First-principles data

Calculations on a neutral vacancy on the Se sublattice (V(Se)) (site 4 of 6) in CdHgSe2 (P1, triclinic) (24-atom cell) with DFT (PBEsol) yield a mean outward shift of the defect site's first shell of neighbours of -0.088 Å and a largest shift of a host atom of 1.584 Å. With DFT (PBE), we obtain for a neutral vacancy on the O sublattice (V(O)) in Ba2ZrTiO6 (Fm-3m, cubic) (30-atom cell) a mean outward shift of the defect site's first shell of neighbours of 0.096 Å and a largest shift of a host atom of 0.106 Å. Calculations on a neutral vacancy on the N sublattice (V(N)) in Al2NP (R-3m, rhombohedral) (28-atom cell) with DFT (PBEsol) yield a mean outward shift of the defect site's first shell of neighbours of -0.018 Å and a largest shift of a host atom of 0.118 Å. Calculations on a neutral Si-on-Ge antisite (6-fold site) in Ge4SnSiN8 (R3m) (28-atom cell) with DFT (PBE) yield a mean outward shift of the defect site's first shell of neighbours of -0.067 Å and a largest shift of a host atom of 0.072 Å. Calculations on a neutral Cr vacancy in TiCrC2 (R-3m) (28-atom cell) with DFT (PBEsol) yield a mean outward shift of the defect site's first shell of neighbours of 0.016 Å and a largest shift of a host atom of 0.064 Å. Calculations on a neutral vacancy on the N sublattice (V(N)) in HfN (I4/mmm, tetragonal) (under -1% of biaxial strain in the (001) plane, 32-atom cell) with DFT (PBEsol) yield a mean outward shift of the defect site's first shell of neighbours of -0.002 Å and a largest shift of a host atom of 0.023 Å. With DFT (r2SCAN), we obtain for a neutral W-on-Ni antisite (W(Ni)) in wolframite-type NiWO4 (24-atom cell) (remark: not the ground state) a mean outward shift of the defect site's first shell of neighbours of -0.019 Å and a largest shift of a host atom of 0.069 Å. Calculations on a neutral Se vacancy (site 2 of 2) in Cd2SeTe (P2) (24-atom cell) with DFT (r2SCAN) yield a mean outward shift of the defect site's first shell of neighbours of -0.250 Å and a largest shift of a host atom of 0.859 Å. Calculations on a neutral vacancy on the Se sublattice (V(Se)) in CuZn2InSe4 (I-42m, tetragonal) (32-atom cell) with DFT (r2SCAN) yield a mean outward shift of the defect site's first shell of neighbours of 0.024 Å and a largest shift of a host atom of 0.794 Å. Calculations on a neutral Cu-on-Al antisite (Cu(Al)) in AgCu2Al (P3m1, trigonal) (36-atom cell) with DFT (PBE) yield a mean outward shift of the defect site's first shell of neighbours of -0.021 Å and a largest shift of a host atom of 0.049 Å. Calculations on a neutral N vacancy (next to 1 Al and 5 Sc) in Sc3AlN4 (I4/mmm) (32-atom cell) with DFT (PBE) yield a mean outward shift of the defect site's first shell of neighbours of 0.061 Å and a largest shift of a host atom of 0.108 Å. With DFT (PBE), we obtain for a neutral vacancy on the Se sublattice (V(Se)) in chalcopyrite CuAlSe2 (I-42d, tetragonal) (32-atom cell) a mean outward shift of the defect site's first shell of neighbours of 0.089 Å and a largest shift of a host atom of 0.648 Å. With DFT (PBE), we obtain for a neutral O vacancy in 2H-CuAlO2 (P63/mmc) (under -2.4% of biaxial strain in the (0001) plane, 32-atom cell) a mean outward shift of the defect site's first shell of neighbours of -0.102 Å and a largest shift of a host atom of 0.374 Å. Calculations on a neutral vacancy on the N sublattice (V(N)) (site 6 of 6) in Ga2AlN3 (Cm, monoclinic) (36-atom cell) with DFT (r2SCAN) yield a mean outward shift of the defect site's first shell of neighbours of -0.039 Å and a largest shift of a host atom of 0.147 Å. With PBE+D3(BJ), we obtain for a neutral vacancy on the S sublattice (V(S)) (site 7 of 7) in Nb2W2S7Se (Pm, monoclinic) (24-atom cell) a mean outward shift of the defect site's first shell of neighbours of -0.018 Å and a largest shift of a host atom of 0.060 Å. With DFT (r2SCAN), we obtain for a neutral vacancy on the Ga sublattice (V(Ga)) in Ga2Al2SnO8 (C2/m, monoclinic) (39-atom cell) a mean outward shift of the defect site's first shell of neighbours of 0.169 Å and a largest shift of a host atom of 0.312 Å.